First-principles data

formula	space group	theory	result
In5Mg2Ca	No. 139	r2SCAN	states at the Fermi level 0.38 per eV per atom
Sr2MnPt2	Immm	r2SCAN	log moment slope with log volume 0.27; hydrostatic bulk modulus 67.6 GPa